Computed values

With optB88-vdW//r2SCAN+rVV10, we obtain for the reaction O-H* + SiH2(NEt2)2 → O-SiH(NEt2)2* + H2 (SiH2(NEt2)2 = bis(diethylamino)silane) on amorphous SiO2 with 4.1 OH/nm² (1.45 nm² cell) (remark: r2SCAN+rVV10 missed its lab check on barriers; one patch of a glass that a learned potential made; the adsorbed and transition states count from slightly different forms of the surface; the slab has a lower form) an activation barrier from the adsorbed state of 1.44 eV. Calculations on the reaction SiH2CH3* + H* → SiH2* + CH4(g) (elimination from an adsorbed fragment; the group's CH3 leaves with the other site's H) at two bonded surface atoms (Si-SiH2CH3 and Si-H) on otherwise H-covered Si(110) (1.25 nm² cell) with rev-vdW-DF2//r2SCAN+rVV10 (remark: not checked against measurements) yield an energy barrier of 2.68 eV.